alpha-Al₂O₃ (space group R-3c), Si–N complex (Si_Al–N_O), charge -1, spin 1/2, about C1 symmetry, nucleus: Al with 6 O at 1.84 to 1.97 Å, 3.34 Å from the atom with the most spin | HSE06 hybrid DFT (remark: this charge is never the stable one; the isotropic part lacks core polarization) | principal ²⁷Al hyperfine coupling of smallest magnitude: 20.6 MHz | ²⁷Al principal hyperfine constant A_ii (middle in magnitude): 20.7 MHz | aluminum-27 A-tensor principal value with the largest magnitude: 24.5 MHz
O vacancy plus added NH near the interface between amorphous HfO₂ and the amorphous InGaZn₄O₇ beneath it, distance from interface 1 into the amorphous HfO₂: 0.2 Å | HISS (remark: one site in one model; the passivant doesn't stay bonded at the defect; the defect moves or rebonds away from this site; includes a wider rearrangement of the stack; its depth differs with its charge; the same calculation in HSE06 missed its lab check) | (+4/+3) charge transition level above the VBM of amorphous InGaZn₄O₇: 2.00 eV
(101) face of alpha-cristobalite SiO₂ carrying 4.9 hydroxyls per square nanometre as single silanols, C atom (in C9H17N2O3Ti; bonded to H, 2 C and Ti) of the adsorbed product of the step O-Ti(C5H5)(NMe2)2* + O3 → O-Ti(NMe2)2(C5H5O3)* (earlier: TiCp(NMe2)3 binds at O-H and loses NMe2 as HNMe2), adsorbate coverage of 0.61 per nm² | PBEsol ΔSCF on r2SCAN+rVV10 geometries (remark: its lab check passed, but had no case like this; the product may have lower forms) | C 1s BE (vs. E_vac of the adsorbate-free surface, one-point calibration to experiment): 289.53 eV
monoclinic Ga₂O₃, Sn–N complex (Sn_Ga–N_O), most stable configuration of each charge state | HSE06 hybrid DFT (remark: the supercell may bias an open shell's anisotropy; not checked against measurements) | formation energy relative to the unstrained crystal at -1.5% hydrostatic volume strain, charge +1, Fermi energy at the valence band edge: 142 meV | formation energy relative to the unstrained crystal at +1.5% hydrostatic volume strain, charge +1, Fermi energy at the valence band edge: -139 meV | formation energy at -2% (001) biaxial strain relative to the unstrained crystal, charge state +1, Fermi level at the valence band maximum: 330 meV | formation energy at +2% (001) biaxial strain relative to the unstrained crystal, charge state +1, Fermi level at the valence band maximum: -242 meV | formation energy relative to the unstrained crystal at -1% strain under [100] uniaxial stress, charge +1, Fermi energy at the valence band edge: 36 meV | formation energy relative to the unstrained crystal at +1% strain under [100] uniaxial stress, charge +1, Fermi energy at the valence band edge: -35 meV
non-crystalline Ga-Zn oxide of metal composition Ga:Zn = 5:1, O atom (bonded to 3 Ga; 3.08 Å from the defect) at interstitial H (charge +1; as a hydroxyl; nearest metals Ga at 2.4 Å, Ga at 2.4 Å, Ga at 2.6 Å, Zn at 2.7 Å and Zn at 3.1 Å) | r2SCAN meta-GGA (remark: such values missed their lab check; a learned potential made the glass) | electric quadrupole coupling constant C_Q of the O-17 nucleus: 4.25 MHz | quadrupolar asymmetry: 0.28
amorphous Ga-Zn oxide (Ga:Zn = 1:5), Zn atom (bonded to 4 O; 3.18 Å from the defect) at an O vacancy holding one H (charge +1; as H on metal; the missing O was bonded to 2 Ga and 1 Zn; nearest metals Ga at 1.9 Å, Ga at 2.0 Å, Zn at 2.6 Å, Zn at 3.0 Å and Zn at 3.4 Å) | HSE06 on r2SCAN geometries (remark: such values missed their lab check; a learned potential made the glass) | ⁶⁷Zn C_Q: -11.8 MHz
ZrSi₂ (space group Cmcm), vacancy-assisted Ni migration, Zr-site substitution with a V_Zr partner, c < a < b setting | PBEsol on r2SCAN geometries (remark: not checked against measurements) | E_b(solute–vacancy), with E_b > 0 for attraction: 0.51 eV
Mo (space group Im-3m), interstitial O paired with Ta substituting for Mo, 1.94 Å pair in a 108-site cell, 3 host atoms common to both first shells, O–Mo coordination number 4 | r2SCAN meta-GGA | change in total relaxation volume on association of the two defects: 0.3 Å3 | maximum displacement d_max of the host atoms: 0.37 Å | q_Bader(Ta): 0.75 e | nearest Ta–Mo separation: 2.63 Å | distance of the tantalum atom from its nominal lattice position: 0.35 Å | q_Bader(O): -1.30 e